PET-OMat-S+D3(BJ) (machine-learned potential) predicts that Cd8ZnHg3S2Se10 (space group P1) has a shear modulus (Hill average) of 14.52 GPa, a Young's modulus (Hill average) of 39.79 GPa, a highest zone-centre vibration of the computed cell of 271.6 cm⁻¹, an energy of mixing from Cd4Hg2SSe5 and Cd4Zn2SSe5 in the Cm structure of -0.542 meV/atom, a Poisson's ratio (Hill average) of 0.370 and a longitudinal speed of sound in a polycrystal of 3.415 km/s.

SevenNet-l3i5 (machine-learned potential) predicts that BiNaO6Zr2 (space group C2/m, #12) has a shear modulus (Hill average) of 28.56 GPa, a Young's modulus (Hill average) of 69.42 GPa, a highest zone-centre vibration of the computed cell of 724.9 cm⁻¹, a Poisson's ratio (Hill average) of 0.215, a longitudinal speed of sound in a polycrystal of 3.988 km/s and a transverse speed of sound in a polycrystal of 2.402 km/s.